Calculated properties

formula; space group; system; functional; remark; energy of substitution [eV]
AlAs6GaIn4; #21; Cd atom occupying an In lattice site (site 1 of 2), substitution level 1/8; r2SCAN+rVV10+SOC; doubtful: it includes the strain energy of another functional's geometry; 0.95
AgInSe2O8; C2/m; F substituting for O (site 2 of 3), 1 in 32; DFT (PBEsol); -; -0.62
AsCaNNi; #129; Ba atom occupying a Ca lattice site, substitution level 1/8; optB86b-vdW; doubtful: it includes the strain energy of another functional's geometry; 0.77
GeInO3; #162; Pb atom occupying a Ge lattice site, substitution level 1/6; DFT-LDA; doubtful: it includes the strain energy of another functional's geometry; 2.18
O11SrTa4; #182; Ag atom occupying a Ta lattice site (site 1 of 2), substitution level 1/8; r2SCAN-L; doubtful: it includes the strain energy of another functional's geometry; 13.17
CsH2Rb; #123; K atom occupying a Cs lattice site, substitution level 1/8; r2SCAN+rVV10; doubtful: it includes the strain energy of another functional's geometry; 0.18
CuPtSrZn; #160; Ag atom occupying a Zn lattice site, substitution level 1/8; r2SCAN+D3(BJ)-ATM; doubtful; 0.94
Ag13Pd3; #38; Au atom occupying an Ag lattice site (site 4 of 7), substitution level 1/26; r2SCAN meta-GGA; -; -0.20
MgPt2Sc3; #26; Ti atom occupying a Sc lattice site (site 1 of 3), substitution level 1/12; r2SCAN-L; doubtful: it includes the strain energy of another functional's geometry; 0.86
GaNi6W; #123; Al atom occupying a Ga lattice site, substitution level 1/4; PET-OMat-S (machine-learned potential); -; -0.55
Ge13SiC2; P1; As substituting for Ge (site 2 of 13), 1 in 26; r2SCAN meta-GGA; -; 0.14
N2SiTi4; #63; C atom occupying a N lattice site, substitution level 1/12; r2SCAN+D3(BJ); -; 1.80